cubic diamond (C), S$_{C}$–Si$_{C}$ complex, charge -1, spin 1/2, about Cs symmetry, nucleus: C with 4 C at 1.50 to 1.57 Å, 1.5 Å from the atom with the most spin by r2SCAN on HSE06 geometries -> net spin on the atom (in its Voronoi cell) 0.005 electrons
monoclinic HfO2 (P21/c), F on O's site next to Zr on Hf's site, charge 0, spin 1/2, on the O site with 3 Hf at a mean 2.08 Å, about C1 symmetry, nucleus: Hf with 7 O at 2.05 to 2.28 Å, 3.57 Å from the atom with the most spin by PBEsol on HSE06 geometries -> net spin on the atom (in its Voronoi cell) 0.019 electrons
HfZrO4 (Pc), Sc on Hf's site next to interstitial H, polar orthorhombic phase, Hf and Zr in alternate (001) planes, charge -1, spin 1/2, about C1 symmetry, nucleus: Sc with 7 O at 2.10 to 2.32 Å and 1 H at 2.36 Å, part of the defect, 3.77 Å from the atom with the most spin by r2SCAN on HSE06 geometries (remark: this charge is never the stable one) -> net spin on the atom (in its Voronoi cell) 0.005 electrons
rutile SnO$_2$ (P4$_2$/mnm, no. 136), Ni$_{Sn}$, charge -2, spin 1, about D2h symmetry, nucleus: Sn with 6 O at 2.01 to 2.10 Å, 3.14 Å from the atom with the most spin, mean of 2 alike by HSE06 -> net spin on the atom (in its Voronoi cell) 0.001 electrons, net s spin on the atom (in its PAW sphere) -0.001 electrons, net p spin on the atom (in its PAW sphere) 0.001 electrons
monoclinic ZrO2 (P21/c), Sc on Zr's site, charge 0, spin 1/2, about C1 symmetry, nucleus: Sc with 7 O at 2.06 to 2.35 Å, part of the defect, 2.2 Å from the atom with the most spin by HSE06 (remark: a lower, rearranged state exists) -> net spin on the atom (in its Voronoi cell) -0.008 electrons, net s spin on the atom (in its PAW sphere) -0.001 electrons, net p spin on the atom (in its PAW sphere) -0.002 electrons, net d spin on the atom (in its PAW sphere) -0.009 electrons
zincblende Si$_{0.5}$Ge$_{0.5}$, Ga$_{Si}$–H$_{i}$ complex, an ordered alloy, charge -1, spin 1/2, about Cs symmetry, nucleus: Si with 1 H at 1.58 Å and 3 Ge at 2.37 Å, with the most spin by DD-PBE0 on HSE06 geometries (remark: this charge is never the stable one; probably depends on the cell's size) -> net spin on the atom (in its Voronoi cell) 0.119 electrons
diamond-cubic Ge (Fd-3m, no. 227), Co$_{Ge}$, at the measured lattice, charge 0, spin 1/2, about C3v symmetry, nucleus: Ge with 4 Ge at 2.44 to 2.45 Å, 4.01 Å from the atom with the most spin, mean of 3 alike by DD-PBE0 on HSE06 geometries (remark: may be spin-contaminated) -> net spin on the atom (in its Voronoi cell) 0.014 electrons
hexagonal La$_2$O$_3$, N$_{O}$–H$_{i}$ complex, charge +1, spin 1/2, on the O site with 6 La at a mean 2.73 Å, about C1 symmetry, nucleus: La with 6 O at 2.28 to 2.69 Å, 1 H at 2.52 Å and 1 N at 2.91 Å, 2.91 Å from the atom with the most spin by DD-PBE0 on HSE06 geometries (remark: this charge is never the stable one) -> net spin on the atom (in its Voronoi cell) 0.005 electrons